Simulation summary

r²SCAN+rVV10 run on FrIrCl6 in R-3m, #166 finished: real part of the dielectric function at 633 nm = 1.6, ε2 at 633 nm = 0.95
r²SCAN with spin–orbit coupling run on Mg2SnO4 in Pbam, #55 finished: Eg (r2SCAN+SOC) = 3.75 eV
r2SCAN run on Cu4SbP10 in R3m, #160 finished: B0 = 82 GPa
r2SCAN run on SrCaAgIn in F-43m, #216 finished: ⟨V_Bader⟩(Sr) = 20.6 Å³, ⟨V_Bader⟩(Ca) = 16.3 Å³, ⟨V_Bader⟩(Ag) = 36.6 Å³, ⟨V_Bader⟩(In) = 43.6 Å³
r²SCAN+rVV10 shifted to the HSE06 gap run on ordered Cs0.25Rb0.75Br in Cmmm, #65 finished: n∞ = 1.61, electronic part of the relative permittivity (εel) = 2.58, refractive index at 589 nm = 1.63, long-wavelength Δn = 0.001, birefringence Δn at 589 nm = 0.001, reciprocal dispersive power = 38
r2SCAN run on La2PdPt3Zn4 in P-4m2 finished: NN Pt–Zn separation = 2.51 Å, NN Pd–Zn separation = 2.52 Å, NN La–Pt separation = 3.24 Å
r²SCAN+rVV10 shifted to the HSE06 gap run on BaMgTe2 in Pnma, #62 finished: n∞ = 2.49, electronic part of the relative permittivity (εel) = 6.22, refractive index at 589 nm = 2.71, long-wavelength Δn = 0.060, birefringence Δn at 589 nm = 0.114, optical absorption edge at 1 μm⁻¹ (direct transitions only) = 2.73 eV
r2SCAN run on MgAg6In2 in P42/mnm, #136 finished: Fermi-level DOS projected onto Ag 4d orbitals (per eV per Ag atom) = 0.044, Fermi-level DOS projected onto In 5s orbitals (per eV per In atom) = 0.086, Fermi-level DOS projected onto In 5p orbitals (per eV per In atom) = 0.56
r2SCAN run on Zr4GaSn in P4/mcc, #124 (remark: metallic, and in good metals electrons carry most of the heat) finished: Pugh's ductility index (B/G) = 1.62, speed of longitudinal sound waves = 5.32 km/s, speed of sound (transverse waves) = 3.10 km/s, mean sound velocity vm = 3.44 km/s, Debye characteristic temperature = 367 K, lower limit of lattice thermal conductivity = 0.83 W/(m K)
r2SCAN run on FeCoSn4 in I422, #97 finished: V/N = 19 Å^3/atom
r²SCAN+rVV10 run on CsLiCeSe3 in P21/m, #11 finished: V/N = 32 Å^3/atom
r2SCAN run on W2RuB2 in Immm, #71 finished: abs. cross section per particle volume (small sphere in water, 400–700 nm) = 11 μm²/μm³, abs. cross section per particle volume (small sphere in water, 700–1350 nm) = 3.6 μm²/μm³
r2SCAN run on Zr2TaC2 in C2/c, #15 finished: CIE L* = 73, CIE a* = 2, CIELAB yellow-blue coordinate b* = 4, C*ab = 4
r²SCAN+rVV10 run on AgBiGe2Se6 in C2/c finished: energy above the convex hull = 61 meV/atom, E_coh = 3.26 eV atom⁻¹, calculated density = 5.85 g/cm³, formation enthalpy with spin-orbit coupling = -0.226 eV atom⁻¹
r2SCAN run on Ra2PmRuO6 in Fm-3m, #225 finished: V/N = 16 Å^3/atom
HSE06 run on ordered La3AsTe1.5S0.5 in C2/m, #12 finished: calculated electronic band gap = 0.0 eV
r²SCAN+rVV10 shifted to the HSE06 gap run on C8H24Ge4MnN2S10 in I-4, #82 finished: ordinary refractive index at 589 nm = 2.05, index of refraction along c at a wavelength of 589 nm = 2.03
r2SCAN run on Y3Mg4S8 in C2/m, #12 finished: abs. cross section per particle volume (small sphere in water, 400–700 nm) = 1.5 μm²/μm³, abs. cross section per particle volume (small sphere in water, 700–1350 nm) = 11 μm²/μm³
r²SCAN+rVV10 shifted to the HSE06 gap run on Tl2S in R3, #146 finished: ordinary refractive index at 589 nm = 4.28, index of refraction along c at a wavelength of 589 nm = 4.63
r2SCAN run on Y2NiRh3Ge4 in P-4m2, #115 finished: mean Bader charge on yttrium atoms = 1.76 e, mean Bader charge on nickel atoms = -0.21 e, mean Bader charge on rhodium atoms = -0.74 e, mean Bader charge on germanium atoms = -0.28 e
r²SCAN+U run on CaNi2O4 in C2/c, #15 finished: VB1–VB2 splitting in the spin channel of the VBM = 0.05 eV
r2SCAN run on Ag2Au4Zn5 in C2/m, #12 finished: ⟨V_Bader⟩(Ag) = 17.6 Å³, ⟨V_Bader⟩(Au) = 21.3 Å³, ⟨V_Bader⟩(Zn) = 12.6 Å³
r²SCAN+rVV10 run on Ba2GeSb2 in C2/m, #12 finished: CIE L* = 71, CIE a* = 0.00, CIELAB yellow-blue coordinate b* = 1, C*ab = 1
r²SCAN+rVV10 run on C5H6ClN3O2 in P-1, #2 finished: elastic tensor component C44 = 13.6 GPa, elastic tensor component C55 = 4.9 GPa, elastic tensor component C66 = 6.9 GPa, elastic tensor component C14 = 0.7 GPa, elastic tensor component C15 = -1.1 GPa, elastic tensor component C16 = -3.0 GPa